Compound, Space group, Theory, Direct absorption edge (α = 1 μm⁻¹) [eV], Computed absorption onset energy minus bandgap [eV], Direct absorption edge (α = 10 μm⁻¹) [eV], Coefficient of direct absorption for 589 nm light [per μm], Maximum theoretical PV efficiency for a 0.5-micrometer-thick absorber (direct absorption only) [%]
C₁₄H₁₂N₂O₂, "P2₁/c, #14", r²SCAN+rVV10 shifted to the HSE06 gap, 2.86, 0.03, 2.93, 0.00, 6.2